Q: What does LDA on r²SCAN+rVV10 geometries give for a free-standing ZrO2 slab (parent phase: polar orthorhombic Pca21, orientation: (100), cation layers: 6) (polar axis c, 1×2 cell, bare, doped with 2 N for O and 1 O vacancy per 51 Å² cell, dopants in the outermost cation layer) (remark: the same calculation in r2SCAN+rVV10 missed its lab check; the doped film is only metastable; the doped film is only metastable with the dopants in the middle)?
A: The E_seg relative to the film center (negative favors segregation) is -0.343 eV per N.

Task: estimate the r²SCAN+rVV10 result for a freestanding (001)-oriented monoclinic HfO2 (P21/c) thin film with a thickness of 6 cation layers (2×1 cell, bare, doped with 2 N for O and 1 O vacancy per 53 Å² cell, dopants in the outermost cation layer) (remark: this method missed its lab check).
Answer: E_seg relative to the film center (negative favors segregation) -0.746 eV per N